Simulation summary

crystal; space group; system; method; largest displacement magnitude among host-lattice atoms [Å]
Hg₂ZnTeS₂; Cm, no. 8; neutral Zn self-interstitial, 30-atom simulation cell; r2SCAN; 1.572